First-principles data

Compound, Symmetry, Functional, Result
Au8PdCa3, #160, DFT-r2SCAN, number of electrons in occupied 4d states per Pd atom 9.7; E_F-referenced center of mass of the occupied Pd 4d partial DOS -1.81 eV; number of electrons in occupied 5d states per Au atom 9.8; E_F-referenced center of mass of the occupied Au 5d partial DOS -4.88 eV
Mo3As7, #229, DFT-r2SCAN, number of electrons in occupied 4d states per Mo atom 5.4; E_F-referenced center of mass of the occupied Mo 4d partial DOS -2.25 eV; number of electrons in occupied 4s states per As atom 1.6; E_F-referenced center of mass of the occupied As 4s partial DOS -10.65 eV; number of electrons in occupied 4p states per As atom 3.3; E_F-referenced center of mass of the occupied As 4p partial DOS -3.02 eV
C8H24Ge4MnN2S10, #82, r2SCAN+rVV10, number of electrons in occupied 3p states per S atom 4.6; occupied S 3p band centre relative to the VBM -2.51 eV
SnZr6O2F22, #186, DFT-r2SCAN, number of electrons in occupied 2p states per O atom 4.9; occupied O 2p band centre relative to the VBM -1.63 eV; number of electrons in occupied 2p states per F atom 5.6; occupied F 2p band centre relative to the VBM -3.20 eV
CsRbMgSn, Amm2, DFT-r2SCAN, number of electrons in occupied 5p states per Cs atom 6.0; occupied Cs 5p band centre relative to the VBM -9.93 eV; number of electrons in occupied 4p states per Rb atom 6.0; occupied Rb 4p band centre relative to the VBM -12.70 eV; number of electrons in occupied 5s states per Sn atom 1.8; occupied Sn 5s band centre relative to the VBM -6.34 eV
Ti3Au4Sn4, I-42m, DFT-r2SCAN, number of electrons in occupied 3d states per Ti atom 2.8; occupied Ti 3d band centre relative to the VBM -1.73 eV; number of electrons in occupied 5d states per Au atom 9.5; occupied Au 5d band centre relative to the VBM -5.60 eV; number of electrons in occupied 5s states per Sn atom 1.5; occupied Sn 5s band centre relative to the VBM -7.51 eV
Nb4LaO6, #123, DFT-r2SCAN, number of electrons in occupied 2p states per O atom 4.9; E_F-referenced center of mass of the occupied O 2p partial DOS -6.42 eV
Pd2Sr3O6, #15, DFT-r2SCAN, number of electrons in occupied 4d states per Pd atom 8.2; occupied Pd 4d band centre relative to the VBM -2.97 eV; number of electrons in occupied 2p states per O atom 5.1; occupied O 2p band centre relative to the VBM -2.64 eV
HfZr2NiAu2Al3, Amm2, DFT-r2SCAN, number of electrons in occupied 5d states per Au atom 9.4; E_F-referenced center of mass of the occupied Au 5d partial DOS -5.83 eV; number of electrons in occupied 3p states per Al atom 2.5; E_F-referenced center of mass of the occupied Al 3p partial DOS -3.31 eV
PdLa2Ge2, #12, DFT-r2SCAN, number of electrons in occupied 5d states per La atom 2.0; E_F-referenced center of mass of the occupied La 5d partial DOS -2.36 eV; number of electrons in occupied 4f states per La atom 0.2; E_F-referenced center of mass of the occupied La 4f partial DOS -1.73 eV; number of electrons in occupied 4d states per Pd atom 9.2; E_F-referenced center of mass of the occupied Pd 4d partial DOS -3.46 eV
CaPdBi2, Cmcm, r2SCAN+rVV10, number of electrons in occupied 4d states per Pd atom 9.4; E_F-referenced center of mass of the occupied Pd 4d partial DOS -3.11 eV; number of electrons in occupied 6s states per Bi atom 1.9; E_F-referenced center of mass of the occupied Bi 6s partial DOS -11.08 eV; number of electrons in occupied 6p states per Bi atom 3.6; E_F-referenced center of mass of the occupied Bi 6p partial DOS -3.03 eV
AuPd3La3, #12, DFT-r2SCAN, number of electrons in occupied 5d states per Au atom 9.6; E_F-referenced center of mass of the occupied Au 5d partial DOS -5.12 eV
In2Nb6Ti, #12, DFT-r2SCAN, number of electrons in occupied 3d states per Ti atom 2.7; E_F-referenced center of mass of the occupied Ti 3d partial DOS -1.27 eV; number of electrons in occupied 4d states per Nb atom 4.3; E_F-referenced center of mass of the occupied Nb 4d partial DOS -1.68 eV; number of electrons in occupied 5s states per In atom 1.0; E_F-referenced center of mass of the occupied In 5s partial DOS -6.38 eV
Np3CeNa4S8, #166, DFT-r2SCAN, number of electrons in occupied 3p states per S atom 4.8; occupied S 3p band centre relative to the VBM -3.42 eV
Sn3SeS2, #71, r2SCAN+rVV10, number of electrons in occupied 5s states per Sn atom 1.9; E_F-referenced center of mass of the occupied Sn 5s partial DOS -6.34 eV; number of electrons in occupied 5p states per Sn atom 1.7; number of electrons in occupied 4p states per Se atom 4.5; E_F-referenced center of mass of the occupied Se 4p partial DOS -3.82 eV; number of electrons in occupied 3p states per S atom 4.6
C10H11Br3N4NiO, P-1, r2SCAN+rVV10, number of electrons in occupied 3d states per Ni atom 8.3; occupied Ni 3d band centre relative to the VBM -1.71 eV; number of electrons in occupied 2p states per C atom 2.6; occupied C 2p band centre relative to the VBM -5.83 eV; number of electrons in occupied 2p states per O atom 5.0; occupied O 2p band centre relative to the VBM -5.35 eV
Mo2TbKO8, #60, DFT-r2SCAN, number of electrons in occupied 3p states per K atom 6.0; occupied K 3p band centre relative to the VBM -10.79 eV; number of electrons in occupied 5d states per Tb atom 1.1; occupied Tb 5d band centre relative to the VBM -2.92 eV; number of electrons in occupied 4d states per Mo atom 3.4; occupied Mo 4d band centre relative to the VBM -3.74 eV
La4PtAl, P21/m, DFT-r2SCAN, number of electrons in occupied 5d states per La atom 2.3; E_F-referenced center of mass of the occupied La 5d partial DOS -1.58 eV; number of electrons in occupied 4f states per La atom 0.2; E_F-referenced center of mass of the occupied La 4f partial DOS -1.42 eV; number of electrons in occupied 5d states per Pt atom 8.9; E_F-referenced center of mass of the occupied Pt 5d partial DOS -3.48 eV
C11H12N2S, #2, r2SCAN+rVV10, number of electrons in occupied 3p states per S atom 4.0; occupied S 3p band centre relative to the VBM -2.63 eV
C8H4F6N4Zn, #172, r2SCAN+rVV10, number of electrons in occupied 1s states per H atom 0.7; occupied H 1s band centre relative to the VBM -6.16 eV; number of electrons in occupied 2p states per F atom 5.1; occupied F 2p band centre relative to the VBM -5.79 eV
C2H8CaO6P2, #15, r2SCAN+rVV10, number of electrons in occupied 2p states per O atom 5.1; occupied O 2p band centre relative to the VBM -2.43 eV
C13H10N4O4, P-1, r2SCAN+rVV10, number of electrons in occupied 2p states per C atom 2.7; occupied C 2p band centre relative to the VBM -5.03 eV; number of electrons in occupied 1s states per H atom 0.7; occupied H 1s band centre relative to the VBM -6.21 eV; number of electrons in occupied 2p states per O atom 4.4; occupied O 2p band centre relative to the VBM -3.57 eV
Ga2Cs2P2S9, #31, r2SCAN+rVV10, number of electrons in occupied 3p states per S atom 4.6; occupied S 3p band centre relative to the VBM -2.11 eV
RbSeH·H2O, #36, r2SCAN+rVV10, number of electrons in occupied 4p states per Se atom 4.8; occupied Se 4p band centre relative to the VBM -1.13 eV
C19H31ClN2O, #1, r2SCAN+rVV10, number of electrons in occupied 2p states per N atom 3.5; occupied N 2p band centre relative to the VBM -5.78 eV; number of electrons in occupied 3p states per Cl atom 5.7; occupied Cl 3p band centre relative to the VBM -0.48 eV
ScCrFe, C2/m, DFT-r2SCAN, number of electrons in occupied 3d states per Sc atom 1.9; E_F-referenced center of mass of the occupied Sc 3d partial DOS -1.45 eV; number of electrons in occupied 3d states per Cr atom 5.1; E_F-referenced center of mass of the occupied Cr 3d partial DOS -2.04 eV; number of electrons in occupied 3d states per Fe atom 6.7; E_F-referenced center of mass of the occupied Fe 3d partial DOS -2.35 eV
C12H8Cl3NO2S, #2, r2SCAN+rVV10, number of electrons in occupied 2p states per N atom 3.8; occupied N 2p band centre relative to the VBM -5.62 eV; number of electrons in occupied 3p states per S atom 1.5; occupied S 3p band centre relative to the VBM -7.81 eV; number of electrons in occupied 3p states per Cl atom 5.1; occupied Cl 3p band centre relative to the VBM -3.24 eV
Zn5Ni6Ge, #65, DFT-r2SCAN, number of electrons in occupied 4p states per Ge atom 3.5; E_F-referenced center of mass of the occupied Ge 4p partial DOS -4.86 eV
Bi3In5S12, C2/m, DFT-r2SCAN, number of electrons in occupied 3p states per S atom 4.6; occupied S 3p band centre relative to the VBM -2.15 eV
Ti4SnC3, P63/mmc, DFT-r2SCAN, number of electrons in occupied 3d states per Ti atom 2.8; E_F-referenced center of mass of the occupied Ti 3d partial DOS -3.01 eV; number of electrons in occupied 5s states per Sn atom 1.4; E_F-referenced center of mass of the occupied Sn 5s partial DOS -7.85 eV; number of electrons in occupied 5p states per Sn atom 2.9; number of electrons in occupied 2p states per C atom 3.4
BaTeF6, #12, DFT-r2SCAN, number of electrons in occupied 5p states per Ba atom 5.9; occupied Ba 5p band centre relative to the VBM -10.76 eV; number of electrons in occupied 5s states per Te atom 1.8; occupied Te 5s band centre relative to the VBM -7.72 eV; number of electrons in occupied 5p states per Te atom 1.3; occupied Te 5p band centre relative to the VBM -5.96 eV
Al3CuNiCoZr3, #174, DFT-r2SCAN, number of electrons in occupied 3d states per Cu atom 9.6; E_F-referenced center of mass of the occupied Cu 3d partial DOS -3.58 eV; number of electrons in occupied 3p states per Al atom 2.5; E_F-referenced center of mass of the occupied Al 3p partial DOS -2.92 eV